Task: estimate the DFT-HSE06 result for Mg3Ta6O11 (P-3m1).
Answer: electronic contribution to the dielectric constant 5.79, optical refractive index 2.41, birefringence 0.380, reflectivity below the band gap 0.170 and optical polarizability 34.7 Å³ per formula unit